| formula | space group | theory | result |
|---|---|---|---|
| AsGaIn4Sb4 | R-3m, rhombohedral | r2SCAN | lattice parameter a 4.169 Å; unit cell dimension c 52.30 Å; theoretical density 6.904 g/cm³; ⟨d_NN⟩ 2.920 Å; smallest first-neighbour distance of gallium 2.879 Å; first-shell Ga bond distance (max.) 2.879 Å |
| In2NAs | Pmn21 | PBE | lattice parameter a 3.870 Å; b 7.054 Å; unit cell dimension c 6.365 Å; theoretical density 6.088 g/cm³; ⟨d_NN⟩ 2.309 Å; smallest first-neighbour distance of indium 2.189 Å |